First-principles data

PET-OMat-S (machine-learned potential) predicts that a (100)-oriented monoclinic AuMnO3 surface (space group P2_1/m, No. 11) (d_slab = 8.9 Å) (remark: not the ground state) has a surface energy of 0.97 J/m2. PET-OMat-S (machine-learned potential) gives monoclinic V2OF4 (space group C2/c, No. 15) a Voigt–Reuss–Hill shear modulus of 34.98 GPa, a Hill-averaged Young's modulus of 88.72 GPa, a Poisson's ratio (Voigt–Reuss–Hill average) of 0.268, a vL (polycrystal) of 5.483 km/s, a S-wave velocity of the polycrystalline material of 3.086 km/s and a Debye temperature from elastic constants of 440.2 K. DFT (PBEsol) gives Au substituting for Cr in BaCrP2O7 (space group P-1) (1 in 4) a total spin magnetic moment of the cell of 11 Bohr magnetons and a largest single-site spin moment (m_max) of 3.221 Bohr magnetons. r2SCAN meta-GGA gives hexagonal Mo3Hf2Si (space group P6_3/mmc, No. 194) a density of electronic states g(E) within roughly 0.4 eV on either side of the Fermi level of 0.677 states/eV per atom. DFT (PBEsol) gives the (110) surface of IrPtGe4 (space group I41/amd) (6.3 Å film) a WF of 4.68 eV. HSE06 hybrid DFT predicts that a (11-20)-oriented hexagonal PtSrSb surface (space group P-6m2, No. 187) (d_slab = 11.3 Å) has a computed band gap of 0.00 eV. r2SCAN+D3(BJ) gives O incorporated on the N sublattice in orthorhombic Ti4SiN2 (space group Cmcm, No. 63) (1/12 substitution) a density of electronic states g(E) within roughly 0.4 eV on either side of the Fermi level of 0.493 states/eV per atom. HSE06 hybrid DFT gives the (11-20) surface of Ga3AlAs3Sb (space group R3m) (8.2 Å film) an ionisation energy of 5.32 eV. BEEF-vdW gives a neutral Hf vacancy in cubic Cr4MoHf (space group F-43m, No. 216) (24 atoms/cell) a density of electronic states g(E) within roughly 0.4 eV on either side of the Fermi level of 0.895 states/eV per atom. DFT (PBEsol) gives hexagonal In3Zr3Sc (space group P6_3/m, No. 176) a lowest ω_opt(Γ) (< 0 if imaginary) of 66.01 cm⁻¹. HSE06 hybrid DFT gives the neutral O interstitial in monoclinic La4Te2SeS (space group P2/m, No. 10) (32-atom supercell, referenced to the pure elements) (remark: doubtful: it includes the strain energy of another functional's geometry) a defect formation energy of -4.34 eV. DD-r2SCANH predicts that Bi incorporated on the Zn sublattice (site 2 of 2) in orthorhombic Zn3Mg5Se8 (space group Cmm2, No. 35) (1/6 substitution) (remark: doubtful) has a computed widest gap in the density of states around EF of 1.414 eV. PET-OMat-S (machine-learned potential) gives a neutral In vacancy (site 2 of 2) in rhombohedral Ga5In2Sb7 (space group R3m, No. 160) (42-atom supercell, referenced to the pure elements) a defect formation energy of 1.47 eV. r2SCAN meta-GGA predicts that the (110) surface of Ag3Cu7 (space group P4mm) (3.9 Å film) has a computed band gap of 0.00 eV. PBEsol+DMFT gives the (101) surface of Mn2Co4Ga2C (space group I4/mmm) (8.4 Å film) a highest long-lived on-site d-electron moment in the paramagnetic (PM) phase of 3.313 Bohr magnetons and a largest instantaneous d-shell moment m_inst of 3.521 Bohr magnetons. DFT (PBEsol) predicts that RbLi2InCl6 (space group R-3) has a cell volume per atom of 27.3 Å³ per atom. r2SCAN meta-GGA predicts that B8 aluminum phosphide has a lattice parameter a of 3.594 angstrom, a unit-cell edge length c of 5.697 angstrom, a calculated density of 3.021 g/cm3, a mean nearest-neighbor separation of 2.517 angstrom and a shortest interatomic distance d_min of 2.517 angstrom. In the lab, AlP (F-43m) shows a density of 2.42 g/cm³. HSE12s gives a (110)-oriented tetragonal GaZn4Ba5 surface (space group P4/mmm, No. 123) (d_slab = 11.3 Å) a density of electronic states g(E) within roughly 0.2 eV on either side of the Fermi level of 0.760 states/eV per atom. PBEsol+SOC gives the (001) surface of MnPd4 (space group I4/m) (5.9 Å film) (remark: not the ground state) a surface energy of 1.87 J/m2. r2SCAN+D3(BJ) gives a neutral Pt vacancy (13-fold site) in SrCaPt8B2 (space group P-31m) (36-atom cell, from the pure elements) a defect formation energy of 1.97 eV. r2SCAN meta-GGA gives a (100)-oriented tetragonal Al2Ni2Sc surface (space group P4/nmm, No. 129) (d_slab = 5.7 Å) a mean nearest-neighbor separation of 2.404 angstrom, a z_max − z_min of the slab's atomic positions of 4.051 angstrom and a shortest interatomic distance d_min of 2.263 angstrom. PBEsol+DMFT predicts that Nb incorporated on the Ta sublattice in tetragonal CoTa2 (space group I4/mcm, No. 140) (1/16 substitution) has a highest long-lived on-site d-electron moment in the paramagnetic (PM) phase of 0.097 Bohr magnetons and a largest instantaneous d-shell moment m_inst of 1.735 Bohr magnetons. r2SCAN meta-GGA predicts that a neutral Bi vacancy in hexagonal Bi3Se3O (space group P6_3/m, No. 176) (28 atoms/cell) has a mean radial displacement of the defect's first coordination shell (positive outward) of 0.021 angstrom and a max. displacement of host atoms of 0.189 angstrom. DFT-LDA gives Cd incorporated on the Al sublattice (next to 5 Al, 8 Cu and 1 Zr) in monoclinic Al5Cu7Zr (space group Cm, No. 8) (1/10 substitution) a density of electronic states g(E) within roughly 0.4 eV on either side of the Fermi level of 0.315 states/eV per atom.